DFT results

[MACE-MPA-0 (machine-learned potential)] trigonal ordered Al0.75In0.25GaO3 [P-3m1]: energy of formation = -2.27 eV per atom
[r²SCAN+rVV10] In2GaSb3 [Imm2] (remark: doubtful: it includes the strain energy of another functional's geometry): energy of formation = -0.19 eV per atom